r2SCAN shifted to the HSE06 gap predicts that cubic ZnPaF6 (zinc protactinium fluoride) (space group Fm-3m, cubic) has an onset of direct absorption at 10 per μm of 5.91 eV, a direct absorption at 589 nm of 0.00 per μm and an efficiency of an ideal solar cell 0.5 μm thick by direct absorption of 0.0 %.